DFT results

r²SCAN gives V3Mo2Ru intermetallic (space group Cmmm) an average volume of vanadium atoms by Bader partitioning of 10.2 Å3, an average volume of molybdenum atoms by Bader partitioning of 17.3 Å3 and an average volume of ruthenium atoms by Bader partitioning of 18.7 Å3.
r²SCAN predicts that LaMg2Pd9 intermetallic (space group P4/mmm) has a magnitude of CQ(Mg) of 0.757 MHz and a frequency of the uppermost Mg NQR line of 0.227 MHz.
r2SCAN+rVV10 gives HgInAlSe4 (mercury indium aluminum selenide) (space group I-4) an in-plane (ab) electron effective mass of 0.14 m_0 and an effective mass of electrons along the crystallographic c axis of 0.26 m_0.
r²SCAN gives Ba3AuIn intermetallic (space group Fmmm) an unscreened Drude plasma energy of 2.42 eV, an unscreened plasma energy (minimum over polarisation directions) of 1.85 eV, a ħω of the lowest plasmon of 8.65 eV, a LSPR quality factor −ε′/ε″ (λ = 633 nm) of 0.27, an opaque-surface solar absorptance α_sol of 45 % and a VLT (10 nm film) of 41 %.
r2SCAN+rVV10 gives C17H17NO4Zn (space group C2) a hole eff. mass (b direction) of 2.7 m_0 and a hole effective mass along [001] of 2.9 m_0.
r²SCAN gives ZnYAsO (space group P4/nmm) a shear modulus μ of 38.9 GPa, a modulus of elasticity in tension of 101 GPa, a Poisson's ratio (μ) of 0.30, a calculated density of 5.91 g/cc, a K of 81.2 GPa and a universal elastic anisotropy (AU) of 1.5.
r2SCAN+rVV10 predicts that CaLa5Se6 (calcium lanthanum selenide) (space group C2/m) has a 450 nm reflectance of 11 %, a 550 nm reflectance of 22 %, a 633 nm reflectance of 21 % and a 650 nm reflectance of 26 %.
r²SCAN gives Hf2Ti2Nb3 (space group R-3m) a d ln M/d ln V of 4.45 and a K of 113 GPa.
r²SCAN gives 193Ir Mössbauer spectroscopy of Ir2ZrSn intermetallic (space group P6_3/mmc) an isomer shift (IS) at the Ir site relative to Ir metal of 0.18 mm/s.
r²SCAN predicts that SrCaAg2 (space group P4/mmm) has an average Bader charge of Sr of 1.28 e, an average Bader charge of Ca of 1.34 e and an average Bader charge of Ag of -1.31 e.
r²SCAN predicts that Cr3Se8 (chromium selenide) (space group R-3) has an average volume of chromium atoms by Bader partitioning of 10.9 Å3 and an average volume of selenium atoms by Bader partitioning of 24.7 Å3.
r2SCAN+U+rVV10 gives vanadyl molybdate (VMoO5) (space group P4/n) a dE_g/dP of -46.8 meV/GPa, a computed derivative of the band gap with respect to ln V of 1.56 eV, a computed direct-gap volume deformation potential aV of 1.49 eV, a d ln M/d ln V of 0.03 and a K of 33.2 GPa.
r2SCAN+rVV10 predicts that C13H15IO4 (space group P1) has a per-atom electron population of the occupied C(2p) states of 2.8, a normalized first moment of the occupied C 2p projected density of states about the VBM of -4.90 eV, a per-atom electron population of the occupied H(1s) states of 0.7, a normalized first moment of the occupied H 1s projected density of states about the VBM of -5.49 eV, a per-atom electron population of the occupied O(2p) states of 4.5 and a normalized first moment of the occupied O 2p projected density of states about the VBM of -3.86 eV.
r²SCAN predicts that Ni6Ga3Al (space group P21/m) has a principal component of the electric field gradient at the aluminum site of 0.76 ×10²¹ V/m², an asymmetry parameter η of the Al EFG tensor of 0.57, a magnitude of CQ(Al) of 2.68 MHz and a frequency of the uppermost Al NQR line of 0.763 MHz.
r²SCAN predicts that BaMg2In4Ga intermetallic (space group R-3m) has an interband imaginary permittivity ε″ at 3 eV of 11 and an interband imaginary permittivity ε″ at 5 eV of 2.2.
r²SCAN gives Fe4Ni15Al intermetallic (space group P4/mmm) an E_form of -0.19 eV/atom.
r2SCAN+U gives BiMg30NiO32 (space group Pmmm) an E(VB) − E(VB−1) in the spin channel of the valence-band maximum of 0.85 eV and an energy separation between the spin-up and spin-down valence-band maxima of 0.84 eV.
r2SCAN+rVV10 predicts that BaGa2Te4 (barium gallium telluride) (space group P4/nbm) has an average volume per atom of 34.7 Å³/atom.
r2SCAN+rVV10 gives K3PmBi2Se6 (space group C2/m) an E_form of -1.30 eV/atom.
r²SCAN gives Sc8GeAs5 (space group I-4) a per-atom electron population of the occupied Sc(3d) states of 1.9, a barycentre of the filled part of the Sc 3d band referenced to the Fermi energy of -2.40 eV, a per-atom electron population of the occupied Ge(4s) states of 1.4, a barycentre of the filled part of the Ge 4s band referenced to the Fermi energy of -8.90 eV, a per-atom electron population of the occupied Ge(4p) states of 3.4 and a barycentre of the filled part of the Ge 4p band referenced to the Fermi energy of -2.46 eV.
r²SCAN predicts that Ba6PtRu2O12Cl2 (space group P-3m1) has an elastic stiffness constant C11 of 109 GPa, an elastic stiffness constant C12 of 37.1 GPa, an elastic stiffness constant C13 of 33.3 GPa, an elastic stiffness constant C33 of 109 GPa, an elastic stiffness constant C44 of 12.5 GPa and an elastic stiffness constant C14 of 1.5 GPa.
r²SCAN predicts that Sr2MnNi3Ge4 (space group P-4m2) has a per-atom electron population of the occupied Mn(3d) states of 5.6, a barycentre of the filled part of the Mn 3d band referenced to the Fermi energy of -2.99 eV, a per-atom electron population of the occupied Ni(3d) states of 8.9, a barycentre of the filled part of the Ni 3d band referenced to the Fermi energy of -1.83 eV, a per-atom electron population of the occupied Ge(4s) states of 1.6 and a barycentre of the filled part of the Ge 4s band referenced to the Fermi energy of -8.65 eV.
r²SCAN predicts that Y2Si3 (yttrium silicide) (space group Cmcm) has an elastic stiffness constant C44 of 32.4 GPa, an elastic stiffness constant C55 of 82.0 GPa and an elastic stiffness constant C66 of 61.2 GPa.
r²SCAN predicts that CaLaCu2 (space group P63/mmc) has an absorption cross section per unit volume of a small sphere in water from 400 to 700 nm of 26 μm²/μm³ and an absorption cross section per unit volume of a small sphere in water from 700 to 1350 nm of 6.2 μm²/μm³.